Task: estimate the optB88-vdW//rev-vdW-DF2 result for the reaction CH2C(O)CHC(CH)O* + O* → CH2C(O)CHC(C)O* + OH* on Mo(111) (remark: not checked against measurements).
Answer: Δ$_r$E for separately adsorbed species -0.04 eV

Q: What does rev-vdW-DF2 give for NH$_3$* → NH$_2$* + H* on ethylbenzene-precovered Ru(0001) (1.3 molecules/nm²) (1.59 nm² cell, PhEt: ethylbenzene) (remark: not checked against measurements)?
A: The Δ$_r$E for separately adsorbed species is -0.17 eV.